Computed values

Task: estimate the HSE06+D3(BJ) result for CS2 (Pnma) (remark: doubtful: it includes the strain energy of another functional's geometry).
Answer: heat of formation 0.27 eV per atom

Task: estimate the DSH result for CsTe4TlY2 (P-6m2, #187).
Answer: computed minimum direct energy gap 2.789 eV

Q: What does HSE06 hybrid DFT give for rhombohedral double perovskite Ba2BiO6Sb (under biaxial strain of -1% in the (0001) plane)?
A: The computed energy gap is 2.91 eV.

Task: estimate the DFT-LDA result for MgMnSe2 (P-4m2, #115) (under biaxial strain of -1% in the (001) plane).
Answer: computed energy gap 0.51 eV

Task: estimate the DFT (PBEsol) result for CoFe (Pnma, #62).
Answer: density 8.727 g/cm³, average nearest-neighbor distance 2.352 Å, cell parameter a 4.482 Å, b-axis lattice constant 4.067 Å, lattice parameter c 4.793 Å and mean distance d_avg of the 11 nearest atoms from the Fe site 2.491 Å
Experimentally, CoFe (wairauite, Pm-3m) has a density of 8.2 g/cm³.

Q: What does SevenNet-0 (machine-learned potential) give for Ba2O9PbSrZr2 (P-3m1, #164)?
A: The average volume per atom is 15.5 Å³/atom.

Task: estimate the SevenNet-l3i5 (machine-learned potential) result for Se3Si (P21/m, #11) (remark: doubtful: it includes the strain energy of another functional's geometry).
Answer: heat of formation -0.13 eV per atom

Q: What does r2SCAN meta-GGA give for Sc2TeS (R3m) (+2% biaxial strain in the (10-10) plane)?
A: The energy relative to the unstrained structure is 8.954 meV per atom and the average in-plane stress (σ_xx + σ_yy)/2 (tensile > 0) is 3.350 GPa.

Task: estimate the DFT-LDA result for AlBNa2O4 (I-4, #82).
Answer: heat of formation -2.65 eV per atom

Q: What does HSE06 hybrid DFT give for Ag2CuInS4 (Ama2, #40) (remark: doubtful: it includes the strain energy of another functional's geometry)?
A: The heat of formation is -0.18 eV per atom.

Q: What does OFR2 give for Cu5Sn (C2/m, #12)?
A: The computed energy gap is 0.00 eV.
Measurements on Cu5Sn (phase not stated) find a band gap of 0 eV (metallic, no gap).

Q: What does DFT (PBEsol) give for MgNa2SnSe4 (I-4) (on the lattice of MgAg2SnSe4) (remark: doubtful)?
A: The hole effective mass m_h* harmonically averaged over directions is 0.697 m₀.

Q: What does HSE06 hybrid DFT give for AlO6Sc3 (R3, #146)?
A: The computed energy gap is 6.20 eV.

Q: What does PBEsol+DMFT give for Mo2RuNiSi2 (F-43m)?
A: The largest local d moment surviving at long times in the paramagnet is 0.723 μ_B, the largest instantaneous d-shell magnetic moment is 1.917 μ_B and the quasiparticle mass enhancement is 1.252.

Task: estimate the r2SCAN meta-GGA result for Y3MnAl3Ga2 (P-62m) (on the lattice of Y3MnAl3Si2).
Answer: density of electronic states g(E) within roughly 0.2 eV on either side of the Fermi level 0.386 states/eV per atom, spin polarization near the Fermi level -52.29 % and highest spin magnetic moment among all atomic sites 3.245 μ_B

Q: What does HSE06 hybrid DFT give for In3Ru7 (C2/m, #12)?
A: The computed energy gap is 0.00 eV.